{"compound": "amorphous InGaZnO4 (cooled at 3 K/ps)", "system": "O atom (bonded to 1 In and 3 Zn; 3.86 Å from the defect) at interstitial H (charge -1; as H on metal; nearest metals In at 1.9 Å, Zn at 1.9 Å, Zn at 2.5 Å, In at 3.2 Å and In at 3.3 Å)", "method": "r²SCAN", "remark": "such values missed their lab check; a learned potential made the glass; usually not the lowest form at this charge; includes a lasting rearrangement of the glass", "electric quadrupole coupling constant C_Q of the O-17 nucleus [MHz]": -2.52, "quadrupolar asymmetry parameter ηQ": 0.45}
{"compound": "amorphous oxide of In and Zn in the atomic ratio 1:3", "system": "O atom (bonded to 2 In and 2 Zn at 2.00 to 2.16 Å), melt-quench model no. 3, without defects", "method": "r²SCAN", "remark": "such values missed their lab check; a learned potential made the glass", "electric quadrupole coupling constant C_Q of the O-17 nucleus [MHz]": 2.49, "quadrupolar asymmetry parameter ηQ": 0.59}
{"compound": "amorphous oxide of In and Zn in the atomic ratio 1:5", "system": "O atom (neighbours Zn at 1.95 Å (which has 4 O), Zn at 2.04 Å (5 O), Zn at 2.05 Å (4 O), Zn at 2.11 Å (4 O); 1.92 Å from the defect) at an O vacancy (charge +2; the missing O was bonded to 4 Zn; nearest metals Zn at 1.9 Å, Zn at 2.0 Å, Zn at 2.1 Å, Zn at 2.5 Å and Zn at 2.9 Å)", "method": "LAK on r2SCAN geometries", "remark": "such values missed their lab check; a learned potential made the glass", "electric quadrupole coupling constant C_Q of the O-17 nucleus [MHz]": 1.56, "quadrupolar asymmetry parameter ηQ": 0.41}
{"compound": "amorphous In-Ga oxide (In:Ga = 1:1)", "system": "O atom (bonded to 1 In and 2 Ga; 2.74 Å from the defect) at interstitial H (charge +1; as a hydroxyl; nearest metals Ga at 2.5 Å, Ga at 2.7 Å, In at 2.7 Å, In at 2.7 Å and Ga at 2.8 Å)", "method": "HSE06 on r2SCAN geometries", "remark": "such values missed their lab check; a learned potential made the glass", "electric quadrupole coupling constant C_Q of the O-17 nucleus [MHz]": 6.33}